DFT results

Mg2ZrAlB8 (P6/mmm) by r2SCAN meta-GGA → highest Γ-point phonon frequency without LO–TO splitting 866 cm^-1
CaTh2Ni2 (P-6m2) by r2SCAN meta-GGA → highest Γ-point phonon frequency without LO–TO splitting 273 cm^-1, wavenumber of the softest optical phonon 42 cm^-1, frequency of Ca vibrating in phase with its periodic images 85 cm^-1
CuTaO3 (R-3c) by r2SCAN+U → highest Γ-point phonon frequency without LO–TO splitting 879 cm^-1, IR intensity ratio I_max/ΣI 25 %, maximum IR mode intensity 2147 km/mol per formula unit, summed intensity of all IR-active modes per unit volume 156.97 km/mol per Å³, position of the strongest IR band 308 cm^-1
Na2HgCl4 (Cmmm) by r2SCAN+rVV10 → highest Γ-point phonon frequency without LO–TO splitting 218 cm^-1, dominant Raman peak position (120–400 cm⁻¹ window) 211 cm^-1, Raman efficiency of the most intense line between 120 and 400 cm⁻¹ 315.6 10⁻⁹ per cm and steradian, integrated intensity of the strongest Raman peak between 120 and 400 cm⁻¹ relative to the whole spectrum 71 %, total Raman scattering efficiency in the 120–400 cm⁻¹ range (excluding LO modes) 400.7 10⁻⁹ per cm and steradian
Cu2GaAlO4 (P-3m1) by r2SCAN+U → highest Γ-point phonon frequency without LO–TO splitting 793 cm^-1, IR intensity ratio I_max/ΣI 40 %, maximum IR mode intensity 1861 km/mol per formula unit, summed intensity of all IR-active modes per unit volume 56.05 km/mol per Å³, position of the strongest IR band 467 cm^-1
Hf(SeO3)2 (P-3) by r2SCAN+rVV10 → highest Γ-point phonon frequency without LO–TO splitting 943 cm^-1, dominant Raman peak position (120–400 cm⁻¹ window) 292 cm^-1, Raman efficiency of the most intense line between 120 and 400 cm⁻¹ 232.2 10⁻⁹ per cm and steradian, integrated intensity of the strongest Raman peak between 120 and 400 cm⁻¹ relative to the whole spectrum 16 %, total Raman scattering efficiency in the 120–400 cm⁻¹ range (excluding LO modes) 443.5 10⁻⁹ per cm and steradian
LiGd3W3SiO16 (P-4), window: 650 1000 by r2SCAN meta-GGA → highest Γ-point phonon frequency without LO–TO splitting 943 cm^-1
ZnH2 (Cmce) by r2SCAN+rVV10 (remark: relaxed again to an a axis 10% shorter than its try's) → highest Γ-point phonon frequency without LO–TO splitting 1602 cm^-1
BiInS (C2/m) by r2SCAN+rVV10 → highest Γ-point phonon frequency without LO–TO splitting 266 cm^-1, IR intensity ratio I_max/ΣI 43 %, maximum IR mode intensity 413 km/mol per formula unit, summed intensity of all IR-active modes per unit volume 10.73 km/mol per Å³
Si3Te2O12 (R-3) by r2SCAN meta-GGA → highest Γ-point phonon frequency without LO–TO splitting 1157 cm^-1, IR intensity ratio I_max(770–1250 cm⁻¹)/I_total(full spectrum) 26 %, maximum IR mode intensity (770–1250 cm⁻¹) 3863 km/mol per formula unit, volume-normalized sum of IR mode intensities from 770 to 1250 cm⁻¹ 47.10 km/mol per Å³, ν of the strongest IR band within 770–1250 cm⁻¹ 956 cm^-1
NiBe2Al4 (Cmcm) by r2SCAN meta-GGA → highest Γ-point phonon frequency without LO–TO splitting 500 cm^-1, wavenumber of the softest optical phonon 11 cm^-1, RMS phonon frequency 308 cm^-1
BO (Pnnm) by r2SCAN meta-GGA → highest Γ-point phonon frequency without LO–TO splitting 1378 cm^-1, Raman scattering efficiency of the strongest peak above 50 cm⁻¹ 52.9 10⁻⁹ per cm and steradian, area of the most intense Raman band as a percentage of the total spectral area 34 %, differential Raman cross-section per unit volume summed over all non-LO lines above 50 cm⁻¹ 155.9 10⁻⁹ per cm and steradian
Nd2Mn2O7 (Fd-3m) by r2SCAN+U → highest Γ-point phonon frequency without LO–TO splitting 631 cm^-1, IR intensity ratio I_max/ΣI 46 %, maximum IR mode intensity 6156 km/mol per formula unit, summed intensity of all IR-active modes per unit volume 102.61 km/mol per Å³, position of the strongest IR band 414 cm^-1